Simulation summary

r2SCAN+D4 gives ordered BaSe0.25Te0.75 [Pmmm, No. 47] ((001) in-plane biaxial strain of -0.8%) a static relative permittivity of 12.1.